Crystal; Space group; System; Theory; Remark; Result
GaAlBAs2P; C2; -; WC; -; hole mass (harmonic mean over directions) 0.219 m_e
Pb5SSe5Sn; Pm, monoclinic; -; r2SCAN; -; energy of formation -0.6 eV/atom
C4Mo2SiZr; P3m1, trigonal; (11-20) surface, 3.4 Å film; AM05; doubtful: it includes the strain energy of another functional's geometry; surface energy 2.1 J/m2
Sr2YS3; P-3m1; -; r2SCAN; -; density of states within about 0.2 eV of the Fermi level 0.249 states/eV per atom